Calculated properties

| Formula | Functional | Remark | Result | measured |
|---|---|---|---|---|
| Be on Ge(111) | r2SCAN with HSE06 band edges | - | electron injection barrier 0.706 eV; hole injection barrier -0.0532 eV | - |
| I4/mmm Ba2ZrO4(001) covered by Fm-3m Au(100) | r2SCAN+rVV10 with HSE06 band edges | this method failed a lab check: a barrier's change between two metals on one substrate | electron injection barrier 2.42 eV; hole injection barrier 2.19 eV | - |
| Pm-3m CsHgF3(100) covered by Fm-3m Au(100) | r2SCAN+rVV10 with HSE06 band edges | this method failed a lab check: a barrier's change between two metals on one substrate | electron injection barrier 1.11 eV; hole injection barrier 1.22 eV | - |
| Zn(0001)/GeSe monolayer contact | r2SCAN+rVV10 with HSE06 band edges | this method failed a lab check: a barrier's change between two contacts, against spectra | electron injection barrier 0.764 eV; hole injection barrier 1.11 eV | - |
| Fm-3m Mg2Si(111) covered by Cmmm Nb5B6(010) | r2SCAN+rVV10 with HSE06 band edges | this method failed a lab check: a barrier's change between two metals on one substrate | electron injection barrier 0.243 eV; hole injection barrier 0.294 eV | - |
| C2/m As2Te3(100) covered by P-62m Yb3Si5(10-10) | r2SCAN+rVV10 with HSE06 band edges | this method failed a lab check: a barrier's change between two metals on one substrate | electron injection barrier 0.224 eV; hole injection barrier 0.441 eV | - |
| P63/mmc InGaO3(10-10) covered by P41212 Ti5Si4(100) | r2SCAN+rVV10 with HSE06 band edges | this method failed a lab check: a barrier's change between two metals on one substrate | electron injection barrier 0.166 eV; hole injection barrier 3.13 eV | - |
| Os on top of Ge(110) | r2SCAN with HSE06 band edges | - | electron injection barrier 0.332 eV; hole injection barrier 0.321 eV | Os on Ge: Schottky barrier for electrons 0.4 eV (300 K, n-type) |
| Cu on top of Si(111) | r2SCAN with HSE06 band edges | - | electron injection barrier 0.709 eV; hole injection barrier 0.410 eV | Cu on Si: Schottky barrier for electrons 0.58 eV (300 K), Schottky barrier for holes 0.46 eV (p-type) |
| P63/mmc AgAlO2(10-10) covered by Fm-3m Pd(110) | r2SCAN+rVV10 with HSE06 band edges | this method failed a lab check: a barrier's change between two metals on one substrate | electron injection barrier 0.866 eV; hole injection barrier 2.01 eV | - |
| P63mc GaN(10-10) covered by P63/mmc Mg(10-10) | r2SCAN+rVV10 with HSE06 band edges | this method failed a lab check: a barrier's change between two metals on one substrate | electron injection barrier 1.47 eV; hole injection barrier 1.73 eV | Mg on GaN: Schottky barrier for electrons 0.77 eV (n-type, ion sputtered and annealed, XPS), Schottky barrier for holes 1.92 eV (p-type, ion sputtered and annealed, XPS) |
| Imma Zn2SnO4(100) [spinel (110)] covered by P63/mcm Ti5Si3(10-10) | r2SCAN+rVV10 with HSE06 band edges | this method failed a lab check: a barrier's change between two metals on one substrate | electron injection barrier -0.240 eV; hole injection barrier 3.06 eV | - |
| R-3m AgInO2(01-12) covered by P4/mmm Sr2Nb5O9(001) | r2SCAN+rVV10 with HSE06 band edges | this method failed a lab check: a barrier's change between two metals on one substrate | electron injection barrier -0.418 eV; hole injection barrier 2.04 eV | - |
| Ag(111)–rutile-type SnO2(110) interface | r2SCAN+rVV10 with HSE06 band edges | - | electron injection barrier -0.344 eV | Ag on SnO2: Schottky barrier for electrons 0.65 eV (298 K, photoresponse) |
| F-43m ZnTe(110) covered by I4/mmm TiAl3(101), fit 2 | r2SCAN+rVV10 with HSE06 band edges | this method failed a lab check: a barrier's change between two metals on one substrate | electron injection barrier 0.949 eV; hole injection barrier 1.09 eV | - |
| Pmmn Ag3Sn(100) on Pmc21 AlInN2(100) [wurtzite (11-20)] | r2SCAN+rVV10 with HSE06 band edges | this method failed a lab check: a barrier's change between two metals on one substrate | electron injection barrier 0.862 eV; hole injection barrier 1.65 eV | - |